- the reaction CH3OH* → CH2OH* + H* on Ru(0001) precovered with 11.8 O per nm², 1.02 nm² cell: optB88-vdW//rev-vdW-DF2 (remark: the same calculation in rev-vdW-DF2 missed its lab check on clean surfaces' barriers; the barrier may be too high, as the path starts above the reactants' lowest state) activation energy from the adsorbed reactant 1.37 eV, reverse reaction barrier with respect to separately adsorbed products 0.61 eV, transition-state energy referenced to the vapour-phase reactant 0.56 eV, coverage-induced shift of the transition-state energy from its clean-surface value, both relative to the gas phase 0.57 eV
- reaction Ru(CH3C(CH)C(CH2)CH3)* → Ru* + CH3C(CH)C(CH2)CH3* on Al/Ru-terminated RuAl(110): optB88-vdW//rev-vdW-DF2 (remark: the same calculation in rev-vdW-DF2 missed its lab check) activation energy from the adsorbed reactant 0.87 eV
- reaction Rh(acac)(CO)2* → Rh(acac)(CO)* + CO* on Rh(211) precovered with 7.3 CO per nm², 1.78 nm² cell, acac: acetylacetonate: rev-vdW-DF2 (remark: this method missed its lab check on clean surfaces' barriers) activation energy from the adsorbed reactant 0.17 eV, transition-state energy referenced to the vapour-phase reactant -2.18 eV
- reaction AlCpCl* → AlCl* + (Cp)* on Al-terminated NiAl(100): optB88-vdW//rev-vdW-DF2 (remark: the same calculation in rev-vdW-DF2 missed its lab check; an adsorbate's ring lies on the surface, and has nearly left its metal) activation energy from the adsorbed reactant 1.05 eV
- reaction Al(C2H5)(acac)* → Al(C2H5)* + acac* on Al/Cu-terminated θ-CuAl2(101), acac: acetylacetonate: r²SCAN+rVV10//rev-vdW-DF2 (remark: the same calculation in rev-vdW-DF2 missed its lab check) activation energy from the adsorbed reactant 1.30 eV
- scission of surface-bound SiH(CH3)3 into surface-bound SiH(CH3)2 and CH3 on Ir(111) predosed with Cl to 7.8 atoms/nm², surface cell area 1.03 nm²: RPBE//rev-vdW-DF2 (remark: the saddle has no imaginary mode on a rigid slab; the layer rearranges into a higher form than its reference, and a lower one may exist; the search may have missed a lower arrangement of the layer; the saddle is mainly another motion than the bond's breaking; the reactant is unbound in this method, so this means little) activation energy from the adsorbed reactant 3.88 eV
- decomposition of surface-bound HCOOH to surface-bound CHOH and O on Mo(110) with 10.7 coadsorbed CO per nm², surface cell area 1.12 nm²: optB88-vdW//rev-vdW-DF2 (remark: the same calculation in rev-vdW-DF2 missed its lab check on clean surfaces' barriers) activation energy from the adsorbed reactant 0.82 eV, reverse reaction barrier with respect to separately adsorbed products 1.23 eV, coverage-induced shift of the transition-state energy from its clean-surface value, both relative to the gas phase 1.51 eV
- elementary step *CH3CCHCCH → *CH2CCHCCH + *H over Sc/Si-terminated ScSi(010) (lattice parameters ordered c < a < b): rev-vdW-DF2 (remark: this method missed its lab check) activation energy from the adsorbed reactant 0.79 eV
- reaction Hf(CH3O)(MeCp)2(CH3)(NH3)* → Hf(CH3O)(MeCp)2(CH3)(NH2)* + H* on Hf/N-terminated HfN(100): optB88-vdW//rev-vdW-DF2 (remark: the same calculation in rev-vdW-DF2 missed its lab check; the barrier may be too low, as DFT didn't follow the whole path; the barrier may be far too high, as the path may not begin at the reactant's lowest pose) activation energy from the adsorbed reactant 2.03 eV